An As–Mn defect pair (As(N)–Mn(Ga)) in GaN (charge +2, spin 1, about C3v symmetry, nucleus: Ga with 4 N at 1.93 to 1.95 Å, 5.82 Å from the atom with the most spin, mean of 6 alike) was studied in DD-PBE0 on HSE06 geometries, where its quadrupole coupling eQVzz/h of ⁶⁹Ga equals -6.67 MHz and its net spin on the atom (in its Voronoi cell) equals 0.001 electrons.